We ran PBEsol on HSE06 geometries on a gallium-for-hafnium substitution paired with a lanthanum-for-hafnium substitution in HfZrO4 (Pc) (polar orthorhombic phase, Hf and Zr in alternate (001) planes, charge -1, spin 1/2, about C1 symmetry, nucleus: Zr with 7 O at 2.05 to 2.32 Å, 2.15 Å from the atom with the most spin) (remark: this charge is never the stable one; the isotropic part lacks core polarization) and found that its anisotropic component (A∥ − A_iso)/2 of the ⁹¹Zr hyperfine tensor is -4.15 MHz. When Sc on Zr's site in monoclinic ZrO2 (P21/c) (charge +1, spin 1, about C1 symmetry, nucleus: Zr with 7 O at 2.06 to 2.25 Å, 2.19 Å from the atom with the most spin) is calculated with PBEsol on HSE06 geometries (remark: a lower, rearranged state exists; the isotropic part lacks core polarization), the anisotropic component (A∥ − A_iso)/2 of the ⁹¹Zr hyperfine tensor is 0.15 MHz. We ran DD-PBE0 on HSE06 geometries on an aluminum-for-silicon substitution paired with a nitrogen-for-oxygen substitution in zircon (ZrSiO4) (charge +3, spin 1/2, about C1 symmetry, nucleus: Zr with 8 O at 2.08 to 2.65 Å, 3.44 Å from the atom with the most spin) (remark: the isotropic part lacks core polarization) and found that its anisotropic component (A∥ − A_iso)/2 of the ⁹¹Zr hyperfine tensor is -1.65 MHz. When a nitrogen-for-oxygen substitution paired with a zirconium-for-aluminum substitution in sapphire (Al2O3) (charge -1, spin 1/2, about C1 symmetry, nucleus: Zr with 1 N at 2.06 Å and 5 O at 2.07 to 2.22 Å, part of the defect and with the most spin) is calculated with PBEsol on HSE06 geometries (remark: hardly checked against measurements for such a metal; the orbital term is left out, and may be large; the isotropic part lacks core polarization), the anisotropic component (A∥ − A_iso)/2 of the ⁹¹Zr hyperfine tensor is 26.3 MHz. We ran HSE on Ta on Hf's site next to Zr on Hf's site in HfO2 (Pca21) (charge -1, spin 1, about C1 symmetry, nucleus: Zr with 7 O at 2.06 to 2.32 Å, part of the defect, 3.34 Å from the atom with the most spin) (remark: hardly checked against measurements for such a metal; the electron may be partly the host's own; the isotropic part lacks core polarization) and found that its anisotropic component (A∥ − A_iso)/2 of the ⁹¹Zr hyperfine tensor is -0.62 MHz.